Computed values

Crystal; Symmetry; Case; Method; Remark; Overall reaction energy, normalized per atom removed [eV]
amorphous Al2O3 with 7.2 F per nm²; -; reaction Al* + 3 F* + HI(g) → Al vacancy + AlF2I(g) + HF(g) at a top Al atom (originally bonded to 2 O and 2 F), 1.11 nm² cell; ωB97M-V//r2SCAN+rVV10; "r2SCAN+rVV10 missed its lab check on which materials etch; one patch of a glass that a learned potential made; the surface is metastable, as it has a lower form"; 3.48
five-coordinate site of α-AlF₃(01-12); -; reaction Al* + 3 F* + 3 NH3(g) → Al vacancy + Al(NH2)3(g) + 3 HF(g) at a top Al atom (originally bonded to 5 F), surface area of 1.92 nm² per cell; HSE06-D3(BJ)//r2SCAN+rVV10; r2SCAN+rVV10 missed its lab check on which materials etch; 8.09
ZrF₄(s); C2/c; etch reaction ZrF4(s) + H(Me2amd)(g) → ZrF3(Me2amd)(g) + HF(g) (Me2amd = N,N'-dimethylacetamidinate); r2SCAN+rVV10; -; 2.89
HfF₄(100) with one added HfF₄ unit; -; reaction Hf* + 4 F* + 3 Hhfac(g) → HfF(hfac)3(g) + 3 HF(g) at the added Hf atom (originally bonded to 6 F), surface area of 1.52 nm² per cell; r2SCAN+rVV10; this method missed its lab check on which materials etch; 1.51